## Sn3Ge in P-4m2
PET-MAD-S 1.6 (machine-learned potential) results
ΔE_mix vs. Fd-3m Ge and Fd-3m Sn: 33.76 meV per atom